DFT results

compound  symmetry  case  theory  remark  result
Sn3GeO5  P2_1, monoclinic  n-type conduction  HSE06+SOC  -  Seebeck coefficient at 600 K (doping 1e+18 per cm³) -624 μV/K; Seebeck coefficient at 600 K (doping 1e+19 per cm³) -426 μV/K; Seebeck coefficient at 600 K (doping 1e+20 per cm³) -236 μV/K; Seebeck coefficient at 600 K (doping 1e+21 per cm³) -96 μV/K
CaSnO3  R-3  holes  PBEsol on HSE06 bands  The power factor isn't converged with the carriers' mesh of wavevectors; At their thermal speed the carriers would travel less than 0.5 nm between collisions, so transport in bands, which the calculation assumes, doesn't hold  conductivity mass at 300 K (a) 3.3 m_e; conductivity mass at 300 K (c) 5.4 m_e
Ruddlesden-Popper Ba2ZrO4  I4/mmm, tetragonal  at 300 K  r²SCAN  -  lattice thermal conductivity 3.7 W/(m K); isotopically pure lattice thermal conductivity 3.7 W/(m K); lattice thermal conductivity in 100 nm grains 2.8 W/(m K); lattice thermal diffusivity 1.7 mm²/s; isochoric heat capacity 2.10 MJ/(m³ K); heat capacity weighted anharmonic linewidth percent of frequency 4.5
Tl(IO3)3  R-3, rhombohedral  -  r²SCAN+rVV10 and r²SCAN  -  strongest infrared line 680 cm-1; strongest infrared line's intensity 2643 km/mol; total infrared intensity 8387 km/mol; highest polar longitudinal frequency 814 cm-1